Calculated properties

| crystal | symmetry | system | method | remark | result | measured |
|---|---|---|---|---|---|---|
| Ga<sub>3</sub>BN<sub>2</sub>P<sub>2</sub> | P-4m2 | - | LDA | doubtful: the gap is so narrow that the bands may be inverted | hole mass (harmonic mean over directions) 0.248 m_e | - |
| AlSc<sub>3</sub>N<sub>4</sub> | Pm-3m | -0.75% [001] uniaxial strain | r²SCAN | - | volume 11 Å³/atom | - |
| Bi<sub>4</sub>AuIn<sub>3</sub> | I-42m | - | PET-OMAD-S (machine-learned potential) | - | lowest optical phonon at the zone centre (negative if imaginary) 14.10 cm⁻¹ | - |
| In<sub>3</sub>Ru<sub>6</sub>Ta<sub>2</sub>Zr | Cmmm | - | AM05 | doubtful: it includes the strain energy of another functional's geometry | energy of mixing from TaRu2In and ZrRu2In in the P4/mmm structure -22.42 meV/atom | - |
| Cs4RbAgO2Te | P4/mmm | - | MACE-MPA-0 (machine-learned potential) | - | shear modulus (Hill average) 7.98 GPa; Young's modulus (Hill average) 21.04 GPa; elastic constant C11 31.18 GPa; elastic constant C12 11.57 GPa; elastic constant C13 12.34 GPa; elastic constant C33 39.24 GPa | - |
| VNb<sub>3</sub>Ta<sub>2</sub>C<sub>3</sub> | P3m1 | - | PET-OMAD-S (machine-learned potential) | - | energy of formation -0.6 eV/atom | - |
| Sc2CrMn2Fe | C2/m | - | GGA-PBEsol | doubtful; without LO-TO splitting | top optical phonon 332 cm-1 | - |
| GaInP<sub>2</sub> | R3m | - | HISS | - | calculated smallest direct gap 2.106 eV | Ga0.5In0.5P (alloy, F-43m): band gap 1.85 eV (direct) |
| A-lanthanum oxide | - | +2.4% equibiaxial strain in (10-10) | GGA-PBEsol | - | lowest optical phonon at the zone centre (negative if imaginary) 99.61 cm⁻¹ | - |
| Ag<sub>4</sub>CaP<sub>2</sub> | Cmmm | -1.6% equibiaxial strain in (001) | r²SCAN | - | density of states within about 0.2 eV of the Fermi level 0.229 states/eV per atom; energy relative to the unstrained cell 3.909 meV/atom; mean in-plane stress, positive in tension -2.262 GPa | - |
| In<sub>2</sub>Ti<sub>6</sub>N | P-3m1 | - | vdW-DF2 | - | volume 17 Å³/atom | - |
| Zn<sub>2</sub>Mg<sub>3</sub>Se<sub>5</sub> | I-4m2 | - | PBEsol+D3 | - | calculated smallest direct gap 2.084 eV | - |
| Al<sub>3</sub>Ru<sub>4</sub>Si | Pmmm | - | PET-OMat-S (machine-learned potential) | - | shear modulus (Hill average) 114.1 GPa; Young's modulus (Hill average) 289.9 GPa; Poisson's ratio (Hill average) 0.271; longitudinal speed of sound in a polycrystal 6.721 km/s; transverse speed of sound in a polycrystal 3.770 km/s; elastic Debye temperature 527.6 K | - |
| ZrSnPt3Se10 | P3m1 | at 6 GPa | r2SCAN+D3(BJ) | without LO-TO splitting | top optical phonon 279 cm-1 | - |
| rhenium diboride | R-3m | +1.6% equibiaxial strain in (10-10) | BEEF-vdW | - | density of states within about 0.2 eV of the Fermi level 0.315 states/eV per atom; energy relative to the unstrained cell 9.410 meV/atom; mean in-plane stress, positive in tension 10.10 GPa | - |
| RuLaBa<sub>2</sub>O<sub>6</sub> | R-3 | -1.5% equibiaxial strain in (0001) | HSE06 | not the ground state | calculated band gap 2.2 eV | - |
| NbW | P2<sub>1</sub>/m | - | HSE06 | - | calculated band gap 0.0 eV | - |
| ZnSnBaSb<sub>2</sub> | Cmc2<sub>1</sub> | - | optB88-vdW | - | density of states within about 0.2 eV of the Fermi level 0.143 states/eV per atom | - |
| MgAu<sub>2</sub>SiS<sub>4</sub> | Pmn2<sub>1</sub> | - | GGA-PBEsol | - | calculated band gap 1.6 eV | - |
| BiCuBaSe<sub>3</sub> | P2<sub>1</sub>/m | - | PET-MAD-S 1.6 (machine-learned potential) | - | bulk modulus 40 GPa | - |
| GaAl<sub>2</sub>Zn<sub>6</sub>V<sub>3</sub> | C2/m | (001) in-plane biaxial strain of -2.25%, no out-of-plane cell relaxation | SOGGA11 | - | density of states within about 0.4 eV of the Fermi level 0.427 states/eV per atom; energy relative to the unstrained cell 13.73 meV/atom; mean in-plane stress, positive in tension -6.527 GPa | - |
| SnInLaSr | F-43m | - | PET-OMat-S (machine-learned potential) | - | bulk modulus 38 GPa | - |
| CuCs<sub>3</sub>F<sub>6</sub> | P-1 | - | LDA+U | doubtful | hole mass (harmonic mean over directions) 1.856 m_e | - |
| V<sub>5</sub>Ge | Cmmm | - | r²SCAN | without LO-TO splitting | top optical phonon 330 cm-1 | - |